{"formula": "Ru(Me-amd)2(CO)2 adsorbed on Ru(0001) precovered with 23.9 B per nm²", "case": "1.59 nm² cell, Me-amd: N,N'-dimethylacetamidinate", "xc": "RPBE//rev-vdW-DF2", "remark": "the same calculation in rev-vdW-DF2 missed its lab check on clean surfaces; the surface itself rearranges; the search may have missed a lower arrangement of the layer", "adsorption energy (negative if bound) [eV]": -0.61}
{"formula": "MoH2Cp2 adsorbed on Mo(110)", "xc": "RPBE//rev-vdW-DF2", "remark": "the same calculation in rev-vdW-DF2 missed its lab check; an adsorbate's ring lies on the surface, and has nearly left its metal; some starts fell apart, so it may be short-lived", "adsorption energy (negative if bound) [eV]": -2.34, "formation energy (against Mo(s), CH4(g) and H2(g)) [eV]": 10.77}